the (001) Ag$_{4}$SnSe$_{5}$ surface (I4/m) (5.5 Å film) was studied in BEEF-vdW, where its near-Fermi-level density of states (DOS, window half-width ≈ 0.2 eV) equals 0.556 states/eV per atom. Within SCAN, In substituting for Al in W3Al (Pm-3n) (1 in 8) (remark: doubtful: it includes the strain energy of another functional's geometry) is found to have a ΔE$_{sub}$ of 2.1 eV. Within r²SCAN, substitutional selenium on the tellurium site (SeTe) in USbTe (P4/nmm) (1 in 8) (remark: doubtful: it includes the strain energy of another functional's geometry) is found to have a ΔE$_{sub}$ of -0.5 eV. C substituting for B in CaInB2O6 (R-3) (1 in 8) was studied in r²SCAN, where its near-Fermi-level density of states (DOS, window half-width ≈ 0.4 eV) equals 0.389 states/eV per atom. Within r²SCAN, Hf$_{2}$Ti$_{2}$Al$_{3}$ (Cmmm) is found to have an atomic volume of 18 Å3/atom. Within SevenNet-0 (machine-learned potential), neutral antisite phosphorus on the gallium sublattice (PGa) (site 5 of 6) in Ga$_{6}$AlP$_{6}$As (R3m) (42-atom cell, from the pure elements) is found to have an E$_{f}$ of 1.3 eV. Within rev-vdW-DF2, Ag$_{2}$BiF$_{8}$ (C2/m) is found to have a cell length a of 9.442 angstrom, a unit-cell parameter b of 7.283 angstrom, a c-axis length of 5.091 angstrom, a mass density of 5.584 g/cm³, a ⟨d$_{NN}$⟩ of 2.052 angstrom and an angle β between the conventional lattice vectors a and c of 101.6 degrees. ScMnPt2 (I4/mmm) was studied in r²SCAN, where its atomic volume equals 16 Å3/atom.